gaseous GeH3(NHtBu), name: (tert-butylamino)germane by B2GP-PLYP-D3(BJ)//ωB97X-D3(BJ) (remark: not checked against measurements) -> vertical ionization energy 8.56 eV, adiabatic ionisation energy 7.97 eV
gaseous Co(O2CH), name: (formato)cobalt by CCSD(T)//ωB97X-D3(BJ) (remark: not checked against measurements) -> vertical ionization energy 7.81 eV, adiabatic ionisation energy 7.55 eV, EA_vert 1.10 eV, AEA (anion rearranges) 1.32 eV
gaseous WO2(NEtMe)2, name: bis(ethylmethylamido)dioxotungsten by PBE0-D3(BJ)//ωB97X-D3(BJ) (remark: not checked against measurements) -> vertical ionization energy 8.02 eV, adiabatic ionisation energy 7.86 eV, adiabatic electron affinity EA_ad 0.45 eV, anion vertical electron detachment energy (VEDE) 1.47 eV
gaseous CoMe(CO), name: carbonyl(methyl)cobalt by r2SCAN-D4//ωB97X-D3(BJ) (remark: not checked against measurements) -> vertical ionization energy 8.61 eV, adiabatic ionisation energy 8.11 eV, EA_vert 1.09 eV
gaseous GeOBr2, name: dibromooxogermanium by B2GP-PLYP-D3(BJ)//ωB97X-D3(BJ) -> vertical ionization energy 10.63 eV
gaseous ZrMe2, name: dimethylzirconium by ωB97M-V//ωB97X-D3(BJ) (remark: not checked against measurements; a ground state's spin is unsure) -> vertical ionization energy 6.28 eV, adiabatic ionisation energy 6.12 eV, EA_vert 0.62 eV, adiabatic electron affinity EA_ad 0.72 eV
gaseous MoCp(CO), name: carbonyl(cyclopentadienyl)molybdenum by ωB97M-V//ωB97X-D3(BJ) (remark: a ground state's spin is unsure) -> vertical ionization energy 6.58 eV, adiabatic ionisation energy 6.35 eV
gaseous Si(nPr)(OMe)2, name: dimethoxo(propyl)silicon by r2SCAN-D4//ωB97X-D3(BJ) (remark: not checked against measurements) -> vertical ionization energy 7.08 eV, adiabatic ionisation energy 5.88 eV, EA_vert 0.26 eV, adiabatic electron affinity EA_ad 1.01 eV, anion vertical electron detachment energy (VEDE) 1.73 eV
gaseous RuCl2Br, name: bromodichlororuthenium by B2GP-PLYP-D3(BJ)//ωB97X-D3(BJ) (remark: not checked against measurements) -> vertical ionization energy 9.30 eV, EA_vert 2.93 eV, adiabatic electron affinity EA_ad 3.62 eV, anion vertical electron detachment energy (VEDE) 4.15 eV
gaseous Co(OAc), name: (acetato)cobalt by r2SCAN-D4//ωB97X-D3(BJ) (remark: not checked against measurements) -> vertical ionization energy 7.48 eV, adiabatic ionisation energy 7.23 eV, EA_vert 1.06 eV, AEA (anion rearranges) 1.23 eV, vertical detachment energy of the rearranged negative ion 1.87 eV
gaseous InMe3(NHMe2), name: (dimethylamine)trimethylindium by B2GP-PLYP-D3(BJ)//ωB97X-D3(BJ) (remark: not checked against measurements) -> vertical ionization energy 8.28 eV, adiabatic ionisation energy 7.28 eV
gaseous RuH(CO)3, name: tricarbonylhydridoruthenium by B2GP-PLYP-D3(BJ)//ωB97X-D3(BJ) (remark: not checked against measurements) -> vertical ionization energy 9.12 eV, adiabatic ionisation energy 7.29 eV, EA_vert 2.26 eV, adiabatic electron affinity EA_ad 2.67 eV, anion vertical electron detachment energy (VEDE) 3.47 eV
gaseous AlH(OMe)2, name: hydridodimethoxoaluminium by B2GP-PLYP-D3(BJ)//ωB97X-D3(BJ) (remark: not checked against measurements) -> vertical ionization energy 10.33 eV, adiabatic ionisation energy 9.82 eV
gaseous MoCl(NMe2), name: chloro(dimethylamido)molybdenum by ωB97M-V//ωB97X-D3(BJ) (remark: not checked against measurements) -> vertical ionization energy 7.48 eV, adiabatic ionisation energy 6.90 eV, EA_vert 0.82 eV
gaseous WOCl4(SMe2), name: tetrachloro(dimethyl sulfide)oxotungsten by PBE0-D3(BJ)//ωB97X-D3(BJ) (remark: not checked against measurements) -> vertical ionization energy 9.51 eV, EA_vert 3.01 eV, adiabatic electron affinity EA_ad 3.25 eV, anion vertical electron detachment energy (VEDE) 3.46 eV
gaseous CoOBr2, name: dibromooxocobalt by ωB97M-V//ωB97X-D3(BJ) (remark: not checked against measurements; spin-contaminated) -> vertical ionization energy 10.74 eV
gaseous WO2Et2, name: diethyldioxotungsten by B2GP-PLYP-D3(BJ)//ωB97X-D3(BJ) (remark: not checked against measurements; spin-contaminated) -> vertical ionization energy 10.32 eV
gaseous V(OH)4, name: tetrahydroxovanadium by B2GP-PLYP-D3(BJ)//ωB97X-D3(BJ) (remark: not checked against measurements) -> vertical ionization energy 8.05 eV, adiabatic ionisation energy 7.51 eV, EA_vert 0.38 eV, adiabatic electron affinity EA_ad 1.30 eV, anion vertical electron detachment energy (VEDE) 2.03 eV
gaseous TaCl4, name: tantalum tetrachloride by CCSD(T)//ωB97X-D3(BJ) (remark: not checked against measurements) -> vertical ionization energy 7.55 eV, adiabatic ionisation energy 7.13 eV, EA_vert 1.50 eV
gaseous B(allyl)Me2, name: (allyl)dimethylborane by r2SCAN-D4//ωB97X-D3(BJ) (remark: not checked against measurements) -> vertical ionization energy 8.86 eV, adiabatic ionisation energy 8.31 eV
gaseous LuCl, name: lutetium monochloride by ωB97M-V//ωB97X-D3(BJ) (remark: not checked against measurements) -> vertical ionization energy 7.28 eV, adiabatic ionisation energy 7.23 eV
gaseous Sb(OMe)2, name: dimethoxoantimony by ωB97M-V//ωB97X-D3(BJ) (remark: not checked against measurements) -> vertical ionization energy 7.64 eV, adiabatic ionisation energy 7.02 eV, EA_vert 0.94 eV, adiabatic electron affinity EA_ad 1.20 eV, anion vertical electron detachment energy (VEDE) 1.34 eV
gaseous FeBr(CO)2, name: bromodicarbonyliron by ωB97M-V//ωB97X-D3(BJ) (remark: not checked against measurements; a ground state's spin is unsure) -> vertical ionization energy 8.20 eV, adiabatic ionisation energy 7.72 eV
gaseous PCl2(OEt), name: dichloro(ethoxy)phosphine by r2SCAN-D4//ωB97X-D3(BJ) (remark: not checked against measurements) -> vertical ionization energy 9.77 eV, adiabatic ionisation energy 8.91 eV, adiabatic electron affinity EA_ad 1.00 eV, anion vertical electron detachment energy (VEDE) 3.03 eV
gaseous ZnCl2, name: zinc dichloride by B2GP-PLYP-D3(BJ)//ωB97X-D3(BJ) -> vertical ionization energy 11.59 eV
gaseous IrOBr2, name: dibromooxoiridium by r2SCAN-D4//ωB97X-D3(BJ) (remark: not checked against measurements) -> vertical ionization energy 9.11 eV, adiabatic ionisation energy 9.07 eV, EA_vert 2.29 eV, adiabatic electron affinity EA_ad 2.68 eV, anion vertical electron detachment energy (VEDE) 3.13 eV
gaseous InCl(NEt2), name: chloro(diethylamido)indium by B2GP-PLYP-D3(BJ)//ωB97X-D3(BJ) (remark: not checked against measurements) -> vertical ionization energy 8.36 eV, EA_vert 1.47 eV, adiabatic electron affinity EA_ad 2.47 eV, anion vertical electron detachment energy (VEDE) 3.09 eV
gaseous MoH2, name: molybdenum dihydride by ωB97M-V//ωB97X-D3(BJ) (remark: not checked against measurements) -> vertical ionization energy 8.18 eV, adiabatic IP (cation undergoes rearrangement) 7.00 eV, adiabatic electron affinity EA_ad 1.02 eV, anion vertical electron detachment energy (VEDE) 2.00 eV
gaseous IrClBr3, name: tribromochloroiridium by PBE0-D3(BJ)//ωB97X-D3(BJ) (remark: not checked against measurements; a ground state's spin is unsure) -> vertical ionization energy 9.02 eV, adiabatic ionisation energy 8.75 eV, EA_vert 3.40 eV, adiabatic electron affinity EA_ad 4.35 eV
gaseous InMe(NEtMe), name: (ethylmethylamido)(methyl)indium by r2SCAN-D4//ωB97X-D3(BJ) (remark: not checked against measurements) -> vertical ionization energy 7.09 eV, adiabatic ionisation energy 5.96 eV, EA_vert 0.98 eV, adiabatic electron affinity EA_ad 1.51 eV, anion vertical electron detachment energy (VEDE) 1.75 eV
gaseous AlMe(OEt), name: ethoxo(methyl)aluminium by PBE0-D3(BJ)//ωB97X-D3(BJ) (remark: not checked against measurements) -> vertical ionization energy 7.30 eV, adiabatic ionisation energy 6.40 eV, EA_vert 0.70 eV, adiabatic electron affinity EA_ad 1.01 eV, anion vertical electron detachment energy (VEDE) 1.26 eV
gaseous APTES, name: (3-aminopropyl)triethoxysilane by ωB97M-V//ωB97X-D3(BJ) -> vertical ionization energy 8.86 eV, adiabatic ionisation energy 7.87 eV